monoclinic Al7 N8 Sc1 (Cm, #8), S_N defect, chemically ordered alloy, 2a site, 4 Al neighbors, mean bond length 1.94 Å
functional: r2SCAN
nearest-neighbor S-Al distance (charge state 0): 2.25 angstrom
S displacement from the ideal lattice site, charge state 0: 0.08 angstrom

wurtzite aluminium nitride (P6₃mc, #186), S_N defect
functional: DD-RSH-CAM
nearest-neighbor S-Al distance (charge state +1): 2.21 angstrom
S displacement from the ideal lattice site, charge state +1: 0.05 angstrom
nearest-neighbor S-Al distance (charge state 0): 2.21 angstrom
S displacement from the ideal lattice site, charge state 0: 0.10 angstrom